Simulation summary

With HSE06 on r2SCAN geometries, we obtain for an O atom (bonded to 1 In, 1 Ga and 2 Zn; 3.90 Å from the defect) at interstitial H (charge -1; as a hydroxyl; nearest metals In at 2.5 Å, In at 2.5 Å, In at 2.7 Å, Zn at 2.8 Å and Zn at 2.8 Å) in non-crystalline InGaZnO4 formed by cooling at 3 kelvin per picosecond (remark: such values missed their lab check; a learned potential made the glass; it may ionize in a larger cell; metals trap two of the electrons, and in HSE06 such forms are almost never as stable as charge +1; includes a lasting rearrangement of the glass) a ¹⁷O quadrupolar coupling constant C_Q of 3.56 MHz.